First-principles data

formula & space group & case & functional & remark & result \\
\hline
ScFe$_2$SnO$_6$ & R3, rhombohedral & neutral Sc self-interstitial (Sc$_\text{i}$), simulation box of 40 atoms & HSE12 & - & total spin moment per cell 1 μB \\
chalcopyrite AgGaS2 & I-42d & Cu substituting for Ga, 1 in 8 & r2SCAN+rVV10 & - & total spin moment per cell 1.925 μB; maximum spin magnetic moment on a single atom 0.397 μB \\
titanite-type CaGe2O5 & C2/c & Re substituting for Ca, 16.7% Re & r2SCAN & - & total spin moment per cell 3.074 μB \\
ZrSnPtS$_6$ & P3m1, trigonal & Sb on the S site (Sb$_\text{S}$) (site 2 of 6), 1 in every 24 substituted & rVV10 & doubtful & total spin moment per cell 0.262 μB; maximum spin magnetic moment on a single atom 0.065 μB \\
Cs2VBr6 & Fm-3m & In substituting for V, 1 in 4 & HLE16 & - & total spin moment per cell 2 μB; maximum spin magnetic moment on a single atom 1.788 μB \\
1T-VSe$_2$ & - & Pb on the vanadium site (Pb$_\text{V}$), 25% Pb doping & HSE06+D3(BJ) & - & total spin moment per cell 3.446 μB; maximum spin magnetic moment on a single atom 1.811 μB \\
CdHg6Te7 & R3m & neutral Hg interstitial, 42-atom cell & r2SCAN & doubtful & total spin moment per cell 0.222 μB; maximum spin magnetic moment on a single atom 0.045 μB \\
KHgC3N3S3 & P21/m & B substituting for C (site 3 of 3), 1 in 12 & r2SCAN & - & total spin moment per cell 1 μB; maximum spin magnetic moment on a single atom 0.356 μB \\